W3V (space group Fm-3m); DFT-r2SCAN (remark: doubtful: two programs disagree under PBEsol); ρ(300 K) 4.4 uOhm cm
rhombohedral MgLaCd₂ (space group No. 166), in the MgLaAg₂ lattice; DFT-PBEsol; ρ(300 K) 37.5 uOhm cm
Ta2Se (space group P4/nmm); DFT-PBEsol; ρ(300 K) 106.2 uOhm cm
rhombohedral SrCaCuGa (space group No. 160); DFT-PBEsol; ρ(300 K) 35.0 uOhm cm